Simulation summary

We ran r2SCAN + Boltzmann transport with a constant relaxation time on CaGa₄ (space group I4/mmm) (structure optimized with r2SCAN) (remark: this method missed its lab check on Hall coefficients for a constant mean free path; so anisotropic that a polycrystal's value can lie far from the mean) and found that its ordinary low-field Hall coefficient RH for B ∥ a at 295 K (negative for electrons) is 1.78 ×10⁻¹⁰ m³/C, its weak-field ordinary Hall constant at 295 K for a c-axis field (positive if hole-like) is 4.81 ×10⁻¹⁰ m³/C and its ordinary Hall coefficient R0 in the weak-field limit at 295 K, averaged over directions (negative for electron-like carriers) is 2.79 ×10⁻¹⁰ m³/C.

We ran transition-state theory on optB88-vdW//r2SCAN+rVV10 on the reaction RuO4 → RuO3* + O* at a full inhibitor layer of butanal (bound by butanal → C4H7O* + ½ H2; 3.8 per nm²) on clean Ru(0001) (surface cell area 1.57 nm², p = 10 Pa) (remark: not checked against measurements; from a constrained structure, not a true saddle; the adsorbed precursor is ionized, so this holds only at about one per cell; the inhibitors move aside, over an unknown barrier; the rate leaves out the wait in a deeper state, so may be far too fast; the top may be a constrained point on the way into the layer; with estimated vibrations) and found that its Arrhenius activation energy for reaction from the adsorbed state (250 °C) is 0.66 eV and its log10 of the rate constant from the adsorbed state in s⁻¹ at 250 °C is 5.7.

We ran r2SCAN-D4//ωB97X-D3(BJ) on the gas-phase dissociative ionization e⁻ + HfF4(py) → HfF3(py) + F⁺ + 2 e⁻ (py: pyridine) (remark: not checked against measurements) and found that its thermochemical onset at 0 K is 23.98 eV.

We ran RPBE//r2SCAN+rVV10 on the reaction O(surface) + 2 HF(g) → 2 F(surface) + H2O(g) on (-111) surface of monoclinic HfO₂, bare at first, after ligand exchange of 6.9 O per nm² at a ratio of 2 F per O (periodic surface cell, 1.31 nm² in area) (remark: not checked against measurements) and found that its coverage-averaged reaction energy, 0 → this coverage is -1.34 eV and its average reaction energy from 5.3 per nm² to this coverage is -1.10 eV.

We ran LAK on r2SCAN geometries on an O atom (bonded to 2 Ga and 2 Zn; to 2 Ga and 1 Zn without the defect; 2.56 Å from the defect) at an O vacancy holding one H (charge +1; as H on metal; the missing O was bonded to 1 In and 2 Ga; nearest metals Ga at 1.8 Å, Ga at 2.0 Å, In at 2.5 Å, In at 3.2 Å and Zn at 3.2 Å) in a-InGaZnO₄ model prepared by cooling at 270 K/ps (remark: such values missed their lab check; a learned potential made the glass; includes a lasting rearrangement of the glass) and found that its oxygen-17 quadrupolar coupling C_Q is 3.80 MHz.

When O at a vacancy trap on the Si sublattice of cobalt monosilicide (CoSi) (space group P2₁3) (1 Si and 3 Co around the O atom, energy to form the vacancy counted, O₂ gas as the O source, removed Si placed in a pure Si reservoir) is calculated with r2SCAN+rVV10 on rescaled r2SCAN geometries (remark: not checked against measurements), the solution energy E_sol excluding zero-point energy is 1.90 eV and the E_sol incl. r2SCAN ZPE is 1.94 eV.

We ran transition-state theory with Eckart tunneling on ωB97M-V//ωB97X-D3(BJ) on the gas-phase reaction Si(CH3)3(N(CH3)2) + Si(OH)3(Si(OH)3) → Si(CH3)3(Si(OH)3) + Si(OH)3(N(CH3)2) (second reactant: a molecular model of an oxygen vacancy, which is an Si-Si bond; surface modeled: silica) (remark: not checked against measurements; part of the path wasn't followed, so the barrier may be higher) and found that its log10(k∞/cm³ molecule⁻¹ s⁻¹) at 100 °C is -32.5, its log10(k∞/cm³ molecule⁻¹ s⁻¹) at 200 °C is -29.5, its log10(k∞/cm³ molecule⁻¹ s⁻¹) at 300 °C is -27.6 and its log10(k∞/cm³ molecule⁻¹ s⁻¹) at 400 °C is -26.1.

We ran CCSD(T)//ωB97X-D3(BJ) on gaseous SiH2(OEt)2 (name: diethoxysilane) (remark: not checked against measurements) and found that its vertical IE is 10.59 eV and its adiabatic ionisation energy is 9.87 eV.

When the reaction [C2H5O]* + MoCl5 → Cl* + [C2H5O]MoCl4 at a full inhibitor layer of ethanol (bound by EtOH + OH* → C2H5O* + H2O; 5.6 per nm²) on Cu₂O(100) surface bearing 5.6 bridging OH groups per nm², representing the native oxide of copper (1.43 nm² of surface per supercell) is calculated with HSE06-D3(BJ)//r2SCAN+rVV10 (remark: not checked against measurements; from a constrained structure, not a true saddle; its electronic state is in doubt), the transition-state level, with the zero of energy at the separated reactants is -0.20 eV.

We ran B2GP-PLYP-D3(BJ)//ωB97X-D3(BJ) on the gas-phase ion-pair formation e⁻ + GaMe2(StBu) → GaMe(StBu)⁺ + CH3⁻ + e⁻ (remark: not checked against measurements) and found that its thermochemical onset at 0 K is 9.18 eV.

We ran HSE06 on r2SCAN geometries on an O atom (bonded to 3 In at 2.06 to 2.13 Å) in amorphous InGaO_x (In/Ga = 3/1) (quenched structure 2, no defects) (remark: such values missed their lab check; a learned potential made the glass) and found that its oxygen-17 quadrupolar coupling C_Q is 3.41 MHz.

When an N dangling bond (backed by two Si and one Ga) with added H near the interface of Si3N4 on the polar faces of GaN (depth 1.4 Å in a-Si₃N₄ from interface 1 with the Ga face (0001) of GaN) is calculated with HSE06 (remark: one site in one model; shallow levels aren't counted; a lower structure may be missing), the sole stable charge state within the GaN band gap is 0.00 e.

When B on Si's site next to interstitial C in diamond cubic Si (space group Fd-3m) (in its lowest form at each charge) is calculated with HSE06, the (+1/0) level relative to the valence band maximum is 0.13 eV, the pressure coefficient of the (+1/0) transition level relative to the valence band maximum is 11 meV/GPa and the shift per unit pressure of the (+1/0) trap depth measured from the conduction band edge, EC − ET is -29 meV/GPa.

We ran HSE06 on the nitrogen–vacancy centre (N_C–V_C) in carbon (C) (space group Fd-3m) (ground-state structure at each charge state q) and found that its relaxation volume ΔV_rel of the 0 charge state is 0.1 Å^3, its biaxial strain coefficient of the defect formation energy ((001) plane, tensile positive), lowest value over all orientations, charge state 0 is -51 meV/%, its upper bound over defect orientations of the formation energy change per unit tensile biaxial strain in the (001) plane, defect charge 0 is 18 meV/%, its lowest slope of formation energy vs. tensile strain among defect orientations, uniaxial stress along [110], charge 0 is -47 meV/% and its dE_f/dε for uniaxial stress ∥ [110] (ε > 0 in tension, q = 0, max. over orientations) is 62 meV/%.

We ran binary-encounter-Bethe (BEB) theory on Hartree-Fock orbitals with an ωB97M-V threshold on gaseous GeCl3(OSiMe3) (name: trichloro(trimethylsiloxy)germane) (remark: not checked against measurements) and found that its peak electron-impact total ionization cross section (TICS) is 24.0 Å² and its electron energy E_max at peak ionization cross section is 74 eV.

We ran transition-state theory on HSE06-D3(BJ)//r2SCAN+rVV10 (no better than guessing on published processes) on the initial uptake of SiH4 with no inhibitor on bare Si(100), with buckled dimers (p(2×2)) versus amorphous Si2N2O with 1.7 NH2, 3.4 OH and 3.4 NH per nm² (precursor at 10 Pa) (remark: r2SCAN+rVV10 missed its lab check on sticking probabilities; first steps on ideal surfaces, not a film's selectivity; one patch of a glass that a learned potential made; the slab has a lower form; this approach missed its lab check on selectivity) and found that its log10 of the ratio of the uptake rate on bare Si to that on Si₂N₂O at 400 °C is 9.1, its log10 of the ratio of the uptake rate on bare Si to that on Si₂N₂O at 500 °C is 7.9 and its log10 of the ratio of the uptake rate on bare Si to that on Si₂N₂O at 600 °C is 6.1.